{"compound": "Hg3CdO4", "space_group": "I-42m", "method": "r²SCAN", "cell volume per atom [Å3/atom]": 17}
{"compound": "tetragonal NdCaO₂", "space_group": "I4₁/amd, tetragonal", "method": "r²SCAN", "energy width ΔE of the transparent range above the lowest plasmon resonance [eV]": 2.39, "width of the spectral range with hyperbolic behavior [eV]": 0.13, "CIELAB chroma": 28, "CIE L*": 91, "a* value": -12, "CIE 1976 colour parameter b*": 25}
{"compound": "monoclinic CrLi₃F₆", "space_group": "P2₁/c, monoclinic", "method": "r2SCAN+U", "formation enthalpy [eV/atom]": -3.1}
{"compound": "orthorhombic TcMo₂NbU₈", "space_group": "Pmmm, orthorhombic", "method": "r2SCAN+rVV10", "density ρ [g cm⁻³]": 17.70, "ΔE vs. competing phases [meV per atom]": 72, "cohesive energy per atom [eV/atom]": 6.12, "DOS at the Fermi level [per eV per atom]": 1.31}
{"compound": "InSbSe3", "space_group": "C2/m", "system": "temperature: 600, bands: hse06, carriers: electrons, doping: 19", "method": "r2SCAN's bands fitted to HSE06's (with spin-orbit coupling)", "E_CBM − E_VBM of the bands used (HSE06+SOC) [eV]": 1.19}
{"compound": "zinc-blende BePo", "space_group": "F-43m", "method": "HSE06", "calculated E_g^dir [eV]": 2.52}
{"compound": "Ca2BiO", "space_group": "I4/mcm", "method": "rev-vdW-DF2", "formation enthalpy [eV/atom]": -1.9}
{"compound": "monoclinic Ga₁₅P₅Se₁₁", "space_group": "Cm, monoclinic", "method": "DD-RSH-CAM with spin-orbit coupling", "calculated E_g^dir − E_g (DD-RSH-CAM) [eV]": 0.00}